rev-vdW-DF2 predicts that monoclinic MgSbS2Br (space group C2/m) has a volume of 23.3 Å³ per atom.